Computed values

hydroxylated wurtzite ZnO(0001), with 5.6 bridging OH per nm², surface Zn atom (bonded to 3 O, and to O of the adsorbate; 1.2 Å below the adsorbate-free surface's top heavy atom) beside reacted H2O2 (split into HO2 (on Zn) and H (on O)), coverage 0.92 per nm² / r²SCAN ΔSCF on r²SCAN+rVV10 geometries (remark: the slab has an unscreened polarization field; the slab's own field lowers the top's lines by roughly 0.2 eV against the substrate's; other products may be lower) / binding energy offset of the zinc 2p3/2 photoemission peak from the substrate's own peak: 0.11 eV / initial-state contribution to the Zn 2p3/2 core-level shift relative to the substrate peak: -0.08 eV
Nb_6 on clean RuAl(110), unreacted with the surface / RPBE (remark: the same calculation in r2SCAN+rVV10 missed its lab check) / energy difference between heaped or upright and flat-lying structures (former minus latter): 0.73 eV
gaseous Co(PF3)2, name: bis(trifluorophosphine)cobalt / binary-encounter-Bethe (BEB) theory on G0W0 levels//ωB97X-D3(BJ) (remark: not checked against measurements) / peak electron-impact total ionization cross section (TICS): 16.9 Å² / electron energy at which the ionization cross section peaks: 110 eV
amorphous In-Ga-O with In:Ga = 1:2, Ga atom (bonded to 4 O; 1.73 Å from the defect) at an O vacancy (charge +2; the missing O was bonded to 1 In and 2 Ga; nearest metals Ga at 1.7 Å, Ga at 2.0 Å, In at 2.5 Å, Ga at 3.0 Å and Ga at 3.0 Å) / HSE06 on r²SCAN geometries (remark: such values missed their lab check; a learned potential made the glass) / ⁷¹Ga quadrupole coupling constant (C_Q): 13.3 MHz
ordered Mg0.75Cd0.25Te (P-43m), rhodium substituting for magnesium (RhMg), atomically ordered alloy / r²SCAN+rVV10 (remark: the spin is unsure) / no. of unpaired e⁻ (charge +2): 1 / no. of unpaired e⁻ (charge 0): 3 / no. of unpaired e⁻ (charge -1): 2 / on-site magnetic moment of Rh in the +2 charge state, integrated over the PAW sphere: 0.51 Bohr magnetons / on-site magnetic moment of Rh in the 0 charge state, integrated over the PAW sphere: 1.75 Bohr magnetons / on-site magnetic moment of Rh in the -1 charge state, integrated over the PAW sphere: 1.39 Bohr magnetons
amorphous In-Ga-O with In:Ga = 3:1, In atom (neighbours O at 2.08, 2.13, 2.17, 2.19, 2.42 and 2.44 Å; nearest metal In at 3.27 Å; 2.18 Å from the defect) at an O vacancy (charge +2; the missing O was bonded to 4 In; nearest metals In at 2.1 Å, In at 2.2 Å, In at 2.4 Å, In at 2.6 Å and In at 3.5 Å) / r2SCAN meta-GGA (remark: such values missed their lab check, which had only other elements; a learned potential made the glass; the structure isn't a minimum in HSE06) / C_Q (e²qQ/h) of ¹¹⁵In: 296 MHz / EFG asymmetry parameter η: 0.44
fluorine-passivated Ge(100)-2×1 surface with one fluorine atom on each dimer atom, etch step (*Ge)GeF3 + H2O(g) → *GeH + GeF3(OH)(g) (H2O breaking the last Ge-Ge back bond; once the site has reacted with 2 F2), in-plane cell area of 1.28 nm² / r²SCAN+rVV10 (remark: may include the relief of strain in an etched pit; other bonds change too) / ZPVE term in ΔEr (sep. reactants → sep. products): -0.04 eV
reaction of aqueous HF2⁻ with Si(SiH3)3-Br (a cluster model of Si after halogen etching) that breaks the Si-Br bond, 4 additional explicit H₂O, etchant at 1 mol L⁻¹, associative reaction path / LC-ωPBE-D3(BJ)/SMD//B3LYP-D4 (remark: this method missed its lab check) / relative Gibbs energy of the pre-reactive complex (25 °C, separated reactants as zero): 23.3 kJ/mol / ΔGIM relative to the sum of the isolated reactants (adduct intermediate, T = 25 °C): -10.7 kJ/mol / G(product complex) − G(separated reactants) at 25 °C: -28.7 kJ/mol
C (Fd-3m), Be on C's site next to Si on C's site, charge -1, spin 1/2, about C3v symmetry / r²SCAN on HSE06 geometries / total spin-up minus spin-down population of the Be atoms: 0.23 electrons / total spin-up minus spin-down population of the C atoms: 0.48 electrons / total spin-up minus spin-down population of the Si atoms: 0.29 electrons
Ge transport along the (11-22)/[1-100] symmetric tilt grain boundary in hexagonal close-packed Ru / RPBE (remark: the same calculation in r2SCAN missed its lab check) / energy of substitutional Ge above the most favourable Ge configuration there: 0.00 eV / energy difference between the substitutional Ge–vacancy pair on Ru sites and the most stable state of Ge there: 1.74 eV
tetragonal rutile SnO2, mercury substituting for tin (HgSn), net magnetization 1 μB (q = -1), 0 μB (q = -2) / DD-r²SCAN (remark: such barriers missed their lab check, and real ones can be far lower) / classical activation energy for electron capture at charge -1, from the CC diagram: 0.05 eV / activation barrier for capture of an electron at charge -1, Marcus model: 0.07 eV / activation barrier for capture of a hole at charge -2, Marcus model: 0.93 eV
SiH3N(CH3)2* dissociation to N(CH3)2* and SiH3* on Si-precovered, Si-terminated Mo3Si(110) (8.9 added atoms/nm²), A = 1.35 nm² / rev-vdW-DF2 (remark: this method missed its lab check on clean surfaces' barriers) / energy barrier for the surface reaction from the adsorbed initial state: 0.17 eV / ETS − E(gas-phase reactant): -0.76 eV
F absorbed interstitially just under the (100) surface of Rh, fluorine overlayer of 10.4 atoms/nm² (6 per cell), most loosely bound atom at its most stable interstitial site within a depth of 2.15 Å, others left adsorbed / r²SCAN+rVV10 on rescaled rev-vdW-DF2 geometries (remark: the same calculation in rev-vdW-DF2 missed its lab check on pure metals; metastable, as a structure with another adatom moved lies lower) / energy relative to adsorbed F: 2.53 eV
SiH4* → SiH3* + H* on F-precovered, Si-terminated tetragonal WSi2(112) (16.9 F/nm²), A = 1.24 nm² / harmonic transition-state theory on RPBE//rev-vdW-DF2 (remark: the layer has a lower arrangement that the search missed; the surface itself rearranges; the layer rearranges into a higher form than its reference, and a lower one may exist; may include a further rebuilding of the surface) / common logarithm of the reaction probability per surface collision from the gas phase at 300 °C, layer blocking not included: -24.7
Pmc2₁ MgZnO2 with an Al-for-Zn substitution level of 3.12% (6.6×10²⁰ cm⁻³), periodically doped ordered alloy, neutral impurities, r2SCAN cell parameters from before doping, excluding SOC / LAK on r²SCAN geometries (remark: not checked against measurements) / height of the Fermi level above the conduction band bottom for rigid-band doping of the pure crystal to the same free-electron density: 0.740 eV / electronic density of states at EF from the undoped band structure, rigidly filled with the same number of conduction electrons: 1.6e+21 per eV per cm³
bare m-HfO2(001) surface, Cl atom (bonded to 2 Hf of the surface) of reacted TaCl5 (split into Cl4Ta (on Hf and O) and Cl (on Hf)), coverage 0.95 × 10¹⁴ cm⁻² / r²SCAN+rVV10 (remark: the surface is metastable, as it has a lower form; other products may be lower) / length of the shortest bond from chlorine to surface hafnium: 2.56 angstrom / max. Cl-Hf bond length (adsorbate-substrate): 2.80 angstrom / height z (z = 0 at the top heavy atom of the adsorbate-free surface): 0.4 angstrom